compound & space group & method & remark & top optical phonon [cm-1] \\
\hline
Li$_2$MgC$_2$O$_6$ & R$\bar{3}$, #148 & MACE-MPA-0 (machine-learned potential) & without LO-TO splitting & 1380 \\
Rb$_2$HgSe$_2$ & C2/m, #12 & PBEsol & without LO-TO splitting & 252 \\